DFT results

Zr9Mo4O3 (space group P63/mmc), neutral O vacancy, O-rich
functional: r2SCAN meta-GGA
unrelaxed formation energy: 6.36 eV
change of net moment: 0.0 μB

IrGa2 (space group Cmcm), neutral Ga vacancy, site 8f at 0 0.44 0.61, Ga-rich
functional: r2SCAN meta-GGA
unrelaxed formation energy: 2.46 eV
change of net moment: 0.0 μB

PtSrSi (space group P2_13), Va_{Si}⁰, Si-rich limit
functional: r2SCAN meta-GGA
unrelaxed formation energy: 3.40 eV
change of net moment: 0.0 μB

columbite calcium metaniobate, Va_{Nb}⁰, Nb-rich limit
functional: r2SCAN meta-GGA
unrelaxed formation energy: 18.88 eV
change of net moment: 1 μB

In2GaAs3 (space group I-4m2), neutral As vacancy, site 2c at 0 0.5 0.25, As-rich
functional: r2SCAN+rVV10
unrelaxed formation energy: 2.76 eV

Co2HfSi2 (space group I4/mmm), Va_{Si}⁰, Si-rich limit
functional: r2SCAN meta-GGA
unrelaxed formation energy: 3.83 eV
change of net moment: 0.0 μB

AsS2 (space group P2_1), Va_{As}⁰, Wyckoff position 2a at (0.41, 0.29, 0.47), As-rich limit
functional: r2SCAN+rVV10
unrelaxed formation energy: 3.30 eV
change of net moment: 1 μB

In2CuRh4Fe (space group P4/mmm), Va_{In}⁰, In-rich growth conditions, 1c site at fractional coordinates (0.5, 0.5, 0)
functional: r2SCAN meta-GGA
remark: ends as Rh on In's site beside a vacancy of Rh
unrelaxed formation energy: 4.12 eV
change of net moment: 1.3 μB

La3Pd4Ge4 (space group Immm), neutral Pd vacancy, site 4i at 0 0 0.25, Pd-rich
functional: r2SCAN meta-GGA
unrelaxed formation energy: 1.78 eV
change of net moment: 0.0 μB

ZnMgSe2 (space group Cm), Va_{Se}⁰, Wyckoff position 2a at (0.93, 0, 0.32), Se-rich limit
functional: r2SCAN+rVV10
unrelaxed formation energy: 4.72 eV
change of net moment: 0.0 μB

magnesium aluminate spinel, Va_{Al}⁰, Al-rich limit
functional: r2SCAN meta-GGA
unrelaxed formation energy: 14.16 eV
change of net moment: 3 μB

rhombohedral perovskite lanthanum aluminate, Va_{O}⁰, O-rich limit
functional: r2SCAN meta-GGA
unrelaxed formation energy: 6.75 eV
change of net moment: 0.0 μB